DFT results

Task: estimate the rev-vdW-DF2 result for Hf3SSe3Te2 (Cm).
Answer: DOS near EF (about ±0.2 eV) 0.137 states/eV per atom

Q: What does PBEsol give for C5Ge6Si5 (Cm, #8) (at p = 2 GPa)?
A: The volume is 14.3 Å^3/atom.